First-principles data

Compound	Space group	Case	Theory	Remark	E_vac − E_F [eV]
In2Te	#12	(100) surface plane, film 12.5 angstroms in thickness	r2SCAN	-	4.06
Sc3BiTe2	#139	(110) surface plane, film 11.7 angstroms in thickness	PBEsol	-	3.72
Y3PdZn3Si2	#189	(10-10) surface plane, film 17.6 angstroms in thickness	r2SCAN+SOC	-	2.98
FePd2Cu	#123	(110) surface plane, film 7.7 angstroms in thickness	r2SCAN	-	4.67
RuRh2Pt	#119	(100) surface plane, film 7.6 angstroms in thickness	HSE06	-	5.28
BaAs3	#14	(110) surface plane, film 9.9 angstroms in thickness	LDA	-	3.41
Zr3NbTe8	#166	2D slab, 2-layer	r2SCAN	doubtful	4.87
Pd5AuIn6	#10	(001) surface plane, film 7.0 angstroms in thickness	HSEsol	-	4.57